First-principles data

crystal & symmetry & case & functional & remark & result \\
\hline
ReSe4W & - & sheet & PBEsol & - & mean density of states in a window of roughly ±0.2 eV centred on EF 0.238 states/eV per atom \\
orthorhombic Mn3Ni2O8 & Cmce & - & PBE+U & - & mean atomic volume 10.8 Å³ per atom \\
monoclinic Al3N8Sc5 & P2/m & Pm chemical order, 46% hetero-pairs & TPSS & doubtful: it includes the strain energy of another functional's geometry & relative energy taking the Pm atomic ordering with 33% unlike-species pairs as zero 6.444 meV/atom \\
monoclinic Al4Ni3 & Cm & - & MACE-MPA-0 (machine-learned potential) & without LO-TO splitting & highest Γ-point phonon frequency 347 cm-1 \\